First-principles data

| compound | method | base-10 logarithm of the contact resistivity in Ω·cm² |
|---|---|---|
| B substituting for Si in plane 4 (site 8, 4 Si neighbors) at the a-Ti0.50Si0.50/Si interface, wide sample 7 | a tunnelling model on HSE06 + spin-orbit coupling | -9.07 |